First-principles data

compound	symmetry	method	remark	average distance from the Sb site to its 4 nearest neighbors [Å]
NiVSbO6	No. 9	GGA-PBEsol	not the ground state	1.911